Computed values

Crystal & Method & Remark & Result \\
\hline
cubic HoRh(111) grown on tetragonal tin(IV) fluoride (001) & r2SCAN+rVV10 & this method failed a lab check: work of separation & work of separation 4.56 J/m² \\
KNbO3/LaGa0.25Sc0.75O3 on SrTiO3(001) & a dielectric-dependent hybrid+SOC & this method failed a lab check: barrier for electrons & conduction band offset ΔEc (positive if lower in KNbO3) 3.499 eV \\